DFT results

| crystal | symmetry | method | result | experiment |
|---|---|---|---|---|
| Ca3Al2As4 | Pnnm | r2SCAN shifted to the HSE06 gap | n∞ 2.89; electronic dielectric constant 8.35; 589 nm refractive index 3.28; long-wavelength refractive-index anisotropy 0.072; 589 nm birefringence 0.225; direct optical absorption onset E_onset at 1 μm⁻¹ 1.80 eV | - |
| Y6TaO12 | R-3 | r2SCAN shifted to the HSE06 gap | n∞ 2.18; electronic dielectric constant 4.77; 589 nm refractive index 2.72; long-wavelength refractive-index anisotropy 0.454; 589 nm birefringence 1.890; direct optical absorption onset E_onset at 1 μm⁻¹ 1.73 eV | - |
| Ba2CoPaO6 | Fm-3m | r2SCAN+U shifted to the HSE06 gap | n∞ 2.20; electronic dielectric constant 4.84; 589 nm refractive index 2.27; Abbe number (νd) 23; direct optical absorption onset E_onset at 1 μm⁻¹ 4.46 eV; computed optical absorption onset relative to Eg 0.06 eV | - |
| CdInSbTe | R3m | r2SCAN+rVV10 shifted to the HSE06 gap | n∞ 3.20; electronic dielectric constant 10.2; 589 nm refractive index 3.62; long-wavelength refractive-index anisotropy 0.105; 589 nm birefringence 0.188; direct optical absorption onset E_onset at 1 μm⁻¹ 0.90 eV | - |
| CsPuSe2 | R-3m | r2SCAN+rVV10 shifted to the HSE06 gap | n∞ 2.27; electronic dielectric constant 5.16; 589 nm refractive index 2.49; long-wavelength refractive-index anisotropy 0.212; 589 nm birefringence 0.407; direct optical absorption onset E_onset at 1 μm⁻¹ 2.28 eV | - |
| RbSn2(PO4)3 | R-3 | r2SCAN shifted to the HSE06 gap | n∞ 1.64; electronic dielectric constant 2.68; 589 nm refractive index 1.65; long-wavelength refractive-index anisotropy 0.017; 589 nm birefringence 0.017; Abbe number (νd) 67 | - |
| Rb2InMoF6 | Fm-3m | r2SCAN+U shifted to the HSE06 gap | n∞ 1.69; electronic dielectric constant 2.86; 589 nm refractive index 1.75; Abbe number (νd) 15; direct optical absorption onset E_onset at 1 μm⁻¹ 4.19 eV; computed optical absorption onset relative to Eg 0.02 eV | - |
| Na3Tb2ScTe6 | C2/m | r2SCAN+rVV10 shifted to the HSE06 gap | n∞ 2.67; electronic dielectric constant 7.15; 589 nm refractive index 3.11; long-wavelength refractive-index anisotropy 0.209; 589 nm birefringence 0.443; direct optical absorption onset E_onset at 1 μm⁻¹ 2.37 eV | - |
| PbUSn2S6 | R3 | r2SCAN+rVV10 shifted to the HSE06 gap | n∞ 3.27; electronic dielectric constant 10.7; 589 nm refractive index 4.02; long-wavelength refractive-index anisotropy 0.291; 589 nm birefringence 0.696; direct optical absorption onset E_onset at 1 μm⁻¹ 1.54 eV | - |
| BaGeSe3 | P21/c | r2SCAN+rVV10 shifted to the HSE06 gap | n∞ 2.51; electronic dielectric constant 6.32; 589 nm refractive index 2.74; long-wavelength refractive-index anisotropy 0.247; 589 nm birefringence 0.365; direct optical absorption onset E_onset at 1 μm⁻¹ 2.72 eV | - |
| Tb(OH)2Br | P21/m | r2SCAN+rVV10 shifted to the HSE06 gap | n∞ 1.90; electronic dielectric constant 3.61; 589 nm refractive index 1.93; long-wavelength refractive-index anisotropy 0.074; 589 nm birefringence 0.077; Abbe number (νd) 42 | - |
| Sr2ZnCoO2Se2 | P3m1 | r2SCAN shifted to the HSE06 gap | n∞ 2.09; electronic dielectric constant 4.39; 589 nm refractive index 2.17; long-wavelength refractive-index anisotropy 0.154; 589 nm birefringence 0.194; Abbe number (νd) 19 | - |
| C12H9Cl3N2Sn | P-1 | r2SCAN+rVV10 shifted to the HSE06 gap | n∞ 1.95; electronic dielectric constant 3.80; 589 nm refractive index 2.16; long-wavelength refractive-index anisotropy 0.647; 589 nm birefringence 1.049; direct optical absorption onset E_onset at 1 μm⁻¹ 2.56 eV | - |
| BaAg4S3 | Cmcm | r2SCAN shifted to the HSE06 gap | n∞ 2.77; electronic dielectric constant 7.67; 589 nm refractive index 2.95; long-wavelength refractive-index anisotropy 0.139; 589 nm birefringence 0.273; direct optical absorption onset E_onset at 1 μm⁻¹ 1.15 eV | - |
| Tl2PbP2O7 | R32 | r2SCAN shifted to the HSE06 gap + SOC | n∞ 1.96; electronic dielectric constant 3.83; 589 nm refractive index 2.02; long-wavelength refractive-index anisotropy 0.087; 589 nm birefringence 0.103; Abbe number (νd) 21 | - |
| Cs2TiSnO4 | Pmmn | r2SCAN shifted to the HSE06 gap | n∞ 1.95; electronic dielectric constant 3.81; 589 nm refractive index 2.02; long-wavelength refractive-index anisotropy 0.117; 589 nm birefringence 0.137; Abbe number (νd) 20 | - |
| SrCa2ZnSe4 | Cmcm | r2SCAN+rVV10 shifted to the HSE06 gap | n∞ 2.32; electronic dielectric constant 5.39; 589 nm refractive index 2.45; long-wavelength refractive-index anisotropy 0.030; 589 nm birefringence 0.029; Abbe number (νd) 13 | - |
| Hg3Se2F2 | I213 | r2SCAN shifted to the HSE06 gap | n∞ 2.46; electronic dielectric constant 6.07; 589 nm refractive index 2.65; direct optical absorption onset E_onset at 1 μm⁻¹ 2.86 eV; computed optical absorption onset relative to Eg 0.23 eV; direct optical absorption onset E_onset at 10 μm⁻¹ 3.46 eV | - |
| Cu2TcBr6 | R-3 | r2SCAN+rVV10 shifted to the HSE06 gap | n∞ 2.62; electronic dielectric constant 6.86; 589 nm refractive index 2.78; long-wavelength refractive-index anisotropy 0.373; 589 nm birefringence 0.968; direct optical absorption onset E_onset at 1 μm⁻¹ 1.71 eV | - |
| DyTmAg2Te4 | Cmm2 | r2SCAN+rVV10 shifted to the HSE06 gap | n∞ 3.09; electronic dielectric constant 9.53; 589 nm refractive index 3.75; long-wavelength refractive-index anisotropy 0.088; 589 nm birefringence 0.078; direct optical absorption onset E_onset at 1 μm⁻¹ 1.92 eV | - |
| Cs2NpTa3O12 | R-3m | r2SCAN shifted to the HSE06 gap | n∞ 2.08; electronic dielectric constant 4.31; 589 nm refractive index 2.16; long-wavelength refractive-index anisotropy 0.006; 589 nm birefringence 0.005; direct optical absorption onset E_onset at 1 μm⁻¹ 3.29 eV | - |
| Ag2CrO4 (silver chromate) | Pnma | r2SCAN shifted to the HSE06 gap | n∞ 2.49; electronic dielectric constant 6.22; 589 nm refractive index 2.83; long-wavelength refractive-index anisotropy 0.050; 589 nm birefringence 0.142; direct optical absorption onset E_onset at 1 μm⁻¹ 2.55 eV | - |
| C28H28N4O2S2 | P-1 | r2SCAN+rVV10 shifted to the HSE06 gap | n∞ 1.87; electronic dielectric constant 3.50; 589 nm refractive index 1.96; long-wavelength refractive-index anisotropy 0.460; 589 nm birefringence 0.563; Abbe number (νd) 11 | - |
| NpO3 | I4/mcm | r2SCAN shifted to the HSE06 gap | n∞ 2.07; electronic dielectric constant 4.27; 589 nm refractive index 2.14; long-wavelength refractive-index anisotropy 0.221; 589 nm birefringence 0.264; Abbe number (νd) 20 | - |
| Ra2Cu(PO4)2 | C2/m | r2SCAN shifted to the HSE06 gap | n∞ 1.64; electronic dielectric constant 2.68; 589 nm refractive index 1.65; long-wavelength refractive-index anisotropy 0.067; 589 nm birefringence 0.084; Abbe number (νd) 44 | - |
| LiNO3·3H2O | Cmcm | r2SCAN+rVV10 shifted to the HSE06 gap | n∞ 1.51; electronic dielectric constant 2.28; 589 nm refractive index 1.52; long-wavelength refractive-index anisotropy 0.188; 589 nm birefringence 0.200; Abbe number (νd) 50 | refractive index = 1.365 (single crystal, at 589 nm, least principal value) |
| Cd2UWO8 | Cmmm | r2SCAN shifted to the HSE06 gap | n∞ 2.17; electronic dielectric constant 4.73; 589 nm refractive index 2.25; long-wavelength refractive-index anisotropy 0.312; 589 nm birefringence 0.356; Abbe number (νd) 21 | - |
| CsHgHF6 | Cm | r2SCAN shifted to the HSE06 gap | n∞ 1.69; electronic dielectric constant 2.87; 589 nm refractive index 1.84; long-wavelength refractive-index anisotropy 0.393; 589 nm birefringence 0.566; direct optical absorption onset E_onset at 1 μm⁻¹ 2.13 eV | - |
| LiAgPbBr4 | Imma | r2SCAN+rVV10 shifted to the HSE06 gap | n∞ 2.07; electronic dielectric constant 4.27; 589 nm refractive index 2.15; long-wavelength refractive-index anisotropy 0.052; 589 nm birefringence 0.057; Abbe number (νd) 18 | - |
| V7O13 | P1 | r2SCAN+U shifted to the HSE06 gap | n∞ 3.17; electronic dielectric constant 10.1; 589 nm refractive index 3.03; long-wavelength refractive-index anisotropy 0.289; 589 nm birefringence 0.308; direct optical absorption onset E_onset at 1 μm⁻¹ 1.26 eV | - |
| Ba2CrPaS6 | P21/c | r2SCAN shifted to the HSE06 gap | n∞ 2.70; electronic dielectric constant 7.31; 589 nm refractive index 3.13; long-wavelength refractive-index anisotropy 0.015; 589 nm birefringence 0.035; direct optical absorption onset E_onset at 1 μm⁻¹ 2.30 eV | - |
| CsNa5Sb2 | Immm | r2SCAN+rVV10 shifted to the HSE06 gap | n∞ 2.63; electronic dielectric constant 6.93; 589 nm refractive index 3.06; long-wavelength refractive-index anisotropy 0.039; 589 nm birefringence 0.313; direct optical absorption onset E_onset at 1 μm⁻¹ 0.78 eV | - |